Computed values

CsVO6S in Pbcm by r2SCAN shifted to the HSE06 gap -> refractive index at long wavelengths 1.80, electronic permittivity 3.23, refractive index at 589 nm 1.85, birefringence at long wavelengths 0.131, birefringence at 589 nm 0.162, Abbe number 20